## perovskite PbTiO3, (001) film at -1% biaxial strain, space group P4mm
HSE06 on r2SCAN+rVV10 geometries results
remark: not checked against measurements; functionals give different space groups
calculated electronic band gap: 2.94 eV

## gaseous Mo(NtBu)2Br2, name: dibromobis(tert-butylimido)molybdenum
ωB97M-V without VV10//ωB97X-D3(BJ) results
remark: not checked against measurements
average static electronic dipole polarizability: 30.8 Å³

## cubic Al in Fm3̄m, silver replacing aluminum at the intrinsic stacking fault on the (111) plane
PBEsol on rescaled r2SCAN geometries (VASP) results
remark: not checked against measurements
E_seg at the site nearest the fault plane, negative for binding: 0.020 eV
segregation energy at the lowest-energy site near the fault (negative = bound): -0.025 eV

## CH₃CH(CH₃)O adsorbate on Al₃Ti(110), Al-terminated
optB88-vdW//rev-vdW-DF2 results
remark: the same calculation in rev-vdW-DF2 missed its lab check
formation energy relative to CH₄(g), H₂O(g) and H₂(g): 0.43 eV

## alpha-Al2O3 in R-3c, N on O's site next to a vacancy of O, in its lowest form at each charge
r2SCAN results
remark: not checked against measurements
lowest principal value of the elastic dipole tensor for q = -1, EF = E_VBM (positive = expansive): -2.9 eV
intermediate principal double-force moment of the defect (elastic dipole, positive = expansive), charge -1, Fermi level at the top of the valence band: 3.2 eV
highest principal component of the elastic dipole tensor, P_max (charge state -1, Fermi level at the valence band maximum, positive for expansion of the host): 8.4 eV

## amorphous SiO₂ film surface with an areal OH density of 4.1/nm², AlCl3 adsorbed on a full inhibitor layer of (dimethylamino)trimethylsilane (bound by SiMe3(NMe2) + H* → SiC3H9* + C2H7N; 2.8 per nm²), less one molecule per cell,, supercell area of 1.45 nm²
transition-state theory on optB88-vdW//r2SCAN+rVV10 results
remark: not checked against measurements; one patch of a glass that a learned potential made; the slab has a lower form; with estimated vibrations
activation energy for molecular desorption from the Arrhenius equation at 250 °C: 1.51 eV
lg(k_des/s⁻¹), molecular desorption, T = 150 °C: 0.2
lg(k_des/s⁻¹), molecular desorption, T = 250 °C: 3.6
lg(k_des/s⁻¹), molecular desorption, T = 350 °C: 5.9

## gaseous PdCp, name: (cyclopentadienyl)palladium
B2GP-PLYP-D3(BJ)//ωB97X-D3(BJ) results
remark: not checked against measurements; a structure keeps a stray imaginary mode
ionisation energy (vertical): 6.90 eV
adiabatic ionisation energy: 6.76 eV
EA (vertical): 1.13 eV
adiabatic electron affinity (AEA) for forming the rearranged anion: 1.52 eV

## Al substituting for Ni in amorphous Ni₅₀Zr₅₀, avg. over sites
RPBE on r2SCAN geometries results
remark: not checked against measurements; a learned potential made the glass; some hops differ from the host atom's; only 2 sites gave a value; sites were chosen for an easy hop of the host's atom
binding energy to a neighboring Ni vacancy (positive = attractive): 0.16 eV

## vacancy on the Al sublattice at the Al/Li-terminated (110) facet of L1_2-type Al₃Li, outermost atoms shifted to the lowest-energy configuration found without enlarging the as-cut cell
r2SCAN results
remark: not checked against measurements; this form of the face wouldn't be stable in equilibrium
Vineyard frequency prefactor, hop along [001]: 29 THz
modulus of the imaginary normal-mode frequency at the saddle-point configuration, jump along [001]: 2.2 THz

## amorphous mixed oxide of indium, gallium and zinc in the atomic proportions 1:3:2, O atom (neighbours Ga at 1.92 Å (which has 4 O), Ga at 1.99 Å (4 O), Ga at 2.07 Å (5 O), Zn at 2.16 Å (4 O)), pristine, quenched model 5
r2SCAN results
remark: not checked against measurements; a learned potential made the glass
initial-state O 1s core-level shift (CLS) from the mean O binding energy in the defect-free film: 0.73 eV

## amorphous HfO₂ film surface with an areal OH density of 6.7/nm², tetrakis(dimethylamido)hafnium adsorbed on a full inhibitor layer of 3-hexyne (bound by hexyne + H* → C6H11*; 2.5 per nm²), supercell area 1.19 nm², p_gas = 10 Pa
transition-state theory on optB88-vdW//r2SCAN+rVV10 results
remark: not checked against measurements; one patch of a glass that a learned potential made; with estimated vibrations
log10 of the equilibrium fractional coverage by the intact molecule at 250 °C, ignoring reactions: -6.3

## 3C-GaP, substitutional Ti on the Ga site (Ti_Ga)
DD-RSH-CAM results
shortest Ti–P bond length, q = +1: 2.37 Å
titanium displacement from the lattice site in the +1 charge state: 0.10 Å
shortest Ti–P bond length, q = 0: 2.40 Å
titanium displacement from the lattice site in the 0 charge state: 0.09 Å
shortest Ti–P bond length, q = -1: 2.42 Å
titanium displacement from the lattice site in the -1 charge state: 0.03 Å